Computed values

At the CCSD(T)//ωB97X-D3(BJ) level, the ligand redistribution RhCl(PF₃)₂(g) + AlI₃(g) → RhI(PF₃)₂(g) + AlClI₂(g) (remark: not checked against measurements) shows a 298 K reaction enthalpy of -46.5 kJ mol⁻¹.
At the harmonic transition-state theory on rev-vdW-DF2 level, the dissociation of adsorbed C₂H₄ into adsorbed CH₂CH and H on Rh(111) (remark: this method missed its lab check on barriers) shows a lg(k_fwd/s⁻¹) at 200 °C of 9.0, a lg(k_fwd/s⁻¹) at 300 °C of 9.5, a lg(k_fwd/s⁻¹) at 400 °C of 9.9, a log10 of the reverse rate constant in s⁻¹ at 300 °C, per site at unit coverages of 8.2 and a base-10 logarithm of the reactive sticking coefficient at 300 °C of 0.0.
According to r²SCAN+rVV10, the reaction Ru(EtCp)2 → C14H17Ru* + H* (by C-H scission; Ru(EtCp)2 = bis(ethylcyclopentadienyl)ruthenium) at a full inhibitor layer of trichloro(propyl)silane (bound by Si(nPr)Cl3 → SiC3H7Cl* + 2 Cl*; 1.3 per nm²) on bare Ru(0001) (1.57 nm² cell) (remark: not checked against measurements; the inhibitors move aside, over an unknown barrier) has a reaction energy from the separated reactants to the adsorbed products of -2.51 eV.
According to ωB97M-V//PBE0-D3(BJ), the gas-phase reaction MnCp(CO)2(NCMe) → MnCp(CO)2 + MeCN (NCMe: acetonitrile) (remark: this method missed its lab check; unsure, as CCSD(T) disagrees; a ground state's spin is unsure) has a DH_298 (bond dissociation enthalpy) of 100.6 kJ mol⁻¹, a reaction Gibbs energy, Δ_rG, at T = 298 K and p = 1 bar of 49 kJ mol⁻¹, a reaction Gibbs energy, Δ_rG, at T = 500 K and p = 1 bar of 13 kJ mol⁻¹ and a reaction Gibbs energy, Δ_rG, at T = 700 K and p = 1 bar of -24 kJ mol⁻¹.
According to rev-vdW-DF2, the (101) orthorhombic Rh₂Si surface (Pnma, No. 62) (outer planes as cut: Si/Rh/Rh/Rh at depths of 0.0/0.2/0.5/0.7 Å, number 1 by rising energy of 2 such terminations, which differ deeper down, axes: 5.5 × 3.9 × 7.4 Å) (remark: not checked against measurements) has a surface energy per unit area (at mid-range chemical potentials) of 2.24 J/m2, a surface energy per unit area (Si-poor limit) of 2.35 J/m2 and a surface energy per unit area (Si-rich limit) of 2.14 J/m2.
According to LAK on r²SCAN geometries, the P42/mnm phase of SnO₂ in which hafnium substitutes for 3.12% of the tin atoms (8.6×10²⁰ dopants per cm³) (regularly spaced neutral dopants, constrained to the pristine r2SCAN cell, no SO coupling) (remark: the same calculation in HSE06 missed its lab check) has a calculated ΔE_g on doping (host-like band edges) of 0.111 eV.
At the PBEsol on r²SCAN geometries level, Zn substituting for Ti in amorphous Ti₄₂C₁₇N₄₁ (averaged over sites) (remark: not checked against measurements; a learned potential made the glass; some hops end in hardly any well; other atoms move most in some hops; some hops differ from the host atom's; sites were chosen for an easy hop of the host's atom) shows a ΔQ relative to Ti self-diffusion (ΔE_m − E_b, vacancy mechanism, E_b > 0 for attraction) of -1.30 eV.
At the r2SCAN meta-GGA level, diffusion of the Ge interstitial or interstitialcy along the Σ5 (210)[001] symmetric tilt grain boundary in diamond-cubic Si (q = 0) (remark: not checked against measurements) shows a migration barrier E_m, [001] direction of 0.78 eV, a migration barrier E_m, [1-20] direction of 1.04 eV, a lowest activation energy for migration along the boundary minus that in the bulk of 0.32 eV and a migration barrier in the easiest direction minus the bulk's, plus the segregation energy of -1.16 eV.
According to r2SCAN meta-GGA, hexagonal MgB₂ (remark: not checked against measurements) has a ρ₀λ product along a (constant mean free path approximation) of 8.58 ×10⁻¹⁶ Ω m², a resistivity–mean free path product for transport along c, constant-λ approximation of 11.1 ×10⁻¹⁶ Ω m² and a direction-averaged ρ₀λ product (constant mean free path approximation) of 9.27 ×10⁻¹⁶ Ω m².
According to LAK ΔSCF on r²SCAN geometries, a Zn atom (neighbours O at 2.02 and 2.09 Å; H at 1.63 and 1.70 Å; nearest metal Ga at 3.08 Å; 1.54 Å from the defect) at an O vacancy holding two H (charge 0; as two H on metals; the missing O was bonded to 1 Ga and 2 Zn; nearest metals Zn at 1.5 Å, Zn at 2.7 Å, Zn at 2.8 Å, Zn at 3.5 Å and Ga at 3.5 Å) in amorphous form of InGaZnO₄ (remark: not checked against measurements; a learned potential made the glass; the structure isn't a minimum in HSE06; includes a lasting rearrangement of the glass) has a Zn 2p XPS binding energy shift vs. the mean over Zn atoms in the defect-free film of 0.45 eV.
According to DFT (PBEsol), the anatase polymorph of TiO₂ with 1 O-site vacancy and substitution of 2 Ti by Sc per 16 formula units (lowest arrangement found, stress-free, space group Pm, the ideal anatase cell's axes a ≤ b, single domain at 0 K and fixed strain) (remark: the same calculation in r2SCAN+rVV10 missed its lab check) has an average static dielectric constant of 50.2, a static dielectric constant along a of 59.3, a static permittivity in the b direction of 67.3 and an ε_c(0) of 23.9.
At the HSE06 ΔSCF on r²SCAN+rVV10 geometries level, a surface O atom (bonded to 3 Al; accepting an H bond from O; 2.9 Å below the adsorbate-free surface's top heavy atom) beside reacted PCl3 (split into Cl2P (on O) and HCl (with H from the slab, with no bond to the surface)) on a-Al₂O₃ (7.2 OH/nm²) (adsorbed at a surface density of 0.90 × 10¹⁴ per cm²) (remark: its lab check passed, but had no case like this; one small patch, and a learned potential made the glass; the surface is metastable, as it has a lower form; other products may be lower) shows an O 1s BE (vs. E_vac of the adsorbate-free surface, one-point calibration to experiment) of 535.90 eV and an O 1s core-level shift with respect to the substrate line of -0.10 eV.
According to r²SCAN-D4//PBE0-D3(BJ), the gas-phase reaction PH2(OtBu) → PH + tBuOH (remark: not checked against measurements; the products need a change of spin) has a single-step enthalpy barrier at 298 K of 245.5 kJ mol⁻¹.
At the HSE06 on r²SCAN geometries level, an O atom (neighbours Ga at 1.81 Å (which has 3 O), In at 2.07 Å (5 O), Zn at 2.07 Å (4 O); 4.4 Å from the defect) at an O vacancy holding one H (charge 0; as H on metal; the missing O was bonded to 1 In, 1 Ga and 1 Zn; nearest metals Ga at 1.8 Å, In at 2.1 Å, Zn at 2.5 Å, Ga at 2.9 Å and Zn at 3.1 Å) in amorphous 1:2:1 indium-gallium-zinc oxide (remark: a learned potential made the glass; it may ionize in a larger cell; this form is never the stable one in HSE06) shows an atomic s spin population ρ_s in the PAW sphere of 0.004 electrons and a l = 1 projected spin population in the atom's PAW augmentation sphere of 0.048 electrons.
At the ωB97M(2) with measured sublimation enthalpies and rev-vdW-DF2's formation energy of the solid level, the reaction MoF6(g) + 7/2 SiH3N(CH3)2(g) → MoSi2(s) + 3/2 SiF4(g) + 7/2 CH3NCH2(g) + 7 H2(g) (remark: the same calculation in ωB97M-V missed its lab check) shows a reaction enthalpy ΔH at T = 298 K of -5.05 eV.
According to scalar-relativistic PBE0, a homonuclear pair of neutral indium atoms in isolation (lowest state found, E(AB) − E(A) − E(B)) (remark: not checked against measurements) has a pair potential V(r) at r = 0.8 Å of 671.9 eV, a pair potential V(r) at r = 0.9 Å of 424.0 eV, a pair potential V(r) at r = 1 Å of 276.0 eV, a pair potential V(r) at r = 1.1 Å of 181.6 eV, a pair potential V(r) at r = 1.2 Å of 117.2 eV and a pair potential V(r) at r = 1.3 Å of 75.53 eV.
At the DFT-LDA level, wurtzite AlN with 33.3% Lu on the cation sublattice ((0001) film, 0% biaxial strain, one Al₃₂Lu₁₆N₄₈ SQS, single-domain) (remark: the same calculation in r2SCAN+rVV10 missed its lab check) shows a piezoelectric strain coefficient d33,f of a clamped thin film, normal to the film plane of 10.81 pm/V.
According to DD-PBE0 on HSE06 geometries, N on O's site in HfO2 (Pca21) (charge +2, spin 1/2, on the O site with 3 Hf at a mean 2.10 Å, about C1 symmetry, nucleus: Hf with 7 O at 2.08 to 2.28 Å, 3.08 Å from the atom with the most spin) (remark: the electron may be partly the host's own; the isotropic part lacks core polarization) has a ¹⁷⁷Hf isotropic hyperfine parameter a_iso of 22.0 MHz and a dipolar ¹⁷⁷Hf hyperfine coupling constant T (A∥ = a_iso + 2T) of 2.49 MHz.
According to rev-vdW-DF2//r²SCAN+rVV10, the ligand transfer F* + Si(CH3)3(NMe2) → NMe2* + SiF(CH3)3, which hands NMe2 to a top Si atom (originally bonded to 3 O and 1 F) on α-cristobalite SiO₂(101) with an F coverage of 4.9 nm⁻² (1.63 nm² surface cell) (remark: not checked against measurements) has an energy of adsorption before the reaction step (negative if bound) of -0.45 eV, a reaction energy from the separated reactants to the separated products of -0.41 eV, a ΔE from separated reactants to adsorbed products, prior to desorption of -0.75 eV and a desorption energy of the product molecule of 0.34 eV.
According to DFT (PBEsol), Ta segregant at the Ti-terminated Ru(0001)/TiN(111) coincidence interface (1.01 nm² of interface per solute atom, surface cell ratio 16:13, relative rotation 13.9°, residual TiN strain 0.3% / 0.3%) (remark: not checked against measurements; an idealized interface, with no sites tried inside the TiN) has a solute binding energy at the most stable site relative to a substitutional site in bulk Ru, negative if bound of -0.19 eV.
According to ωB97M-V//ωB97X-D3(BJ), the gas-phase ligand exchange Ir(EtCp)(chd) + AlCl3 → Ir(chd)Cl + Al(EtCp)Cl2 (chd: 1,3-cyclohexadiene) has an Eckart transmission coefficient for the highest-energy transition state at 100 °C of 1, an Eckart transmission coefficient for the highest-energy transition state at 200 °C of 1, an Eckart transmission coefficient for the highest-energy transition state at 300 °C of 1 and an Eckart transmission coefficient for the highest-energy transition state at 400 °C of 1.
At the r2SCAN meta-GGA level, Si on O's site in wurtzite BeO (P63mc) (remark: the spin is unsure; this charge state isn't settled) shows an on-site magnetic moment of Si in the +1 charge state, integrated over the PAW sphere of 0.84 μB, an on-site magnetic moment of Si in the 0 charge state, integrated over the PAW sphere of 0.55 μB and an on-site magnetic moment of Si in the -1 charge state, integrated over the PAW sphere of 0.27 μB.
According to rev-vdW-DF2, SiHCl* → SiCl* + H* on the Ni/Si-terminated NiSi(010) surface (lattice parameters b < a < c) (remark: not checked against measurements) has a reaction energy at infinite separation of the adsorbed species of -0.30 eV.
At the PBEsol ΔSCF on r²SCAN geometries level, B on Ga's site next to interstitial Ga in wurtzite GaN (P63mc) (charge +1, atom: B with 1 N at 1.27 Å and 4 Ga at 1.93 to 2.46 Å, part of the defect) (remark: such values missed their lab check, which had only other elements) shows a B 1s core-level binding energy shift relative to substitutional B on the Ga site in charge state 0 of -1.01 eV.